| compound | symmetry | method | remark | heat of formation [eV atom⁻¹] |
|---|---|---|---|---|
| CoNi₂SiGe₅ | Imm2, orthorhombic | LDA | doubtful: it includes the strain energy of another functional's geometry | -0.26 |